fcc Au Σ9 (221)[1-10] symmetrical tilt grain boundary with Tl impurity, A = 0.77 nm² per solute by RPBE (remark: only its sign in r2SCAN was checked against measurements) => Rice-Wang change in the work of separation per solute atom (negative if embrittling) (solute at its most stable site on either fracture surface) -0.83 eV
Hf0.5Zr0.5O2(001) thin-film capacitor (polar Pca2_1 phase) with NbN(001) electrodes at zero bias (short circuit), 8 cation planes thick, ordered alloy, rock-salt NbN strained to fit the film, abrupt single-domain model, polarization counted from cubic fluorite, planes counted from the interface that the polarization points away from by r2SCAN+rVV10 (remark: not checked against measurements; the electrode is strained by up to 6.6%; the film became distorted at an interface) => mean cation Bader charge in cation plane 7 2.67 e, mean cation Bader charge in cation plane 8 2.45 e